DFT results

| compound | space group | system | theory | remark | result | lab value |
|---|---|---|---|---|---|---|
| HfNb2Mo3 | #123 | Mn substituting for Nb, 1 in every 8 substituted | GGA-PBEsol | - | substitution energy E_sub 0.65 eV | - |
| chalcopyrite-type ZnSnSb2 | - | - | r2SCAN+D3(BJ)-ATM | - | calculated largest energy gap near the Fermi level 0.237 eV; calculated occupied-unoccupied gap 0.237 eV | band gap 0.4 eV (chalcopyrite, 298 K) |
| Ag2MnCl5 | #1 | neutral antisite Mn on the Ag sublattice (4-fold site), 32-atom cell, chemical potentials of the pure elements | LDA | doubtful: it includes the strain energy of another functional's geometry | defect formation enthalpy ΔH_f -1.17 eV | - |
| monoclinic InVO4 | #12 | P substituting for O (site 1 of 5), 1 in every 32 substituted | GGA-PBEsol | - | substitution energy E_sub 6.02 eV | - |
| Ni2As | #225 | Fe substituting for Ni, 1 in every 16 substituted | LDA | doubtful | spin polarisation in the vicinity of the Fermi level 1.45 %; cell spin magnetic moment 1.187 μB | - |
| Hf3GaC | #63 | - | r²SCAN | doubtful: it includes the strain energy of another functional's geometry | ΔH_f -0.81 eV/atom | - |
| Sr9CaSi6 | C2/m | - | HSE | - | density of states within about 0.4 eV of the Fermi energy 0.370 states/eV per atom | - |
| InGaAlP3 | #9 | neutral antisite P on the Al sublattice, 36-atom cell, chemical potentials of the pure elements | r2SCAN+D4 | - | defect formation enthalpy ΔH_f 3.51 eV | - |
| Sc2PdAu | P4/mmm | - | r2SCAN+SOC | doubtful | density of states within about 0.2 eV of the Fermi energy 0.584 states/eV per atom | - |
| MoCu (110) surface | #123 | 3.6 Å thick | r²SCAN | - | surface energy 2.07 J m⁻² | - |
| ScCuB (100) surface | #63 | 3.4 Å thick | PET-MAD-S 1.6 (machine-learned potential) | - | surface energy 2.20 J m⁻² | - |
| FeCo4Ga3 | #123 | - | r2SCAN+rVV10 | - | density of states within about 0.4 eV of the Fermi energy 0.352 states/eV per atom; maximum local spin moment 3.064 μB | - |